First-principles data

DFT (r2SCAN) run on BeB2C2 [Pmmn], neutral boron on the carbon site (site 1 of 3), 40-atom cell finished: mean radial displacement of the defect's first coordination shell (positive outward) = 0.075 Å, displacement d_max of the most displaced host atom = 0.097 Å
r2SCAN+D3(BJ) run on La2PbI2 [R-3m], neutral iodine on the lead site, 35-atom cell finished: mean radial displacement of the defect's first coordination shell (positive outward) = 0.134 Å, displacement d_max of the most displaced host atom = 0.145 Å